When TcTh (#63) is calculated with GGA-PBE, the calculated electronic band gap is 0.00 eV.

When AgBeCuI$_{4}$ (#82) is calculated with HSE, the calculated electronic band gap is 3.53 eV.

When a (10$\bar{1}$4)-oriented surface of BaPt$_{3}$ (#166) is calculated with r²SCAN, the work function φ is 3.89 eV.

When CeNiO$_{6}$Sr$_{2}$ (#14) is calculated with r2SCAN+U, the heat of formation is -2.64 eV atom⁻¹.